Computed values

DFT-PBEsol predicts that Al lattice sites left vacant at random in CuAl$_{2}$ (copper dialuminide) in I4/mcm (6.2 defects per 100 lattice sites, i.e. 9% of the Al sublattice) has a shortest Cu–Cu distance of 2.32 Å, a shortest Cu–Al distance of 2.46 Å and a shortest Al–Al distance of 2.65 Å.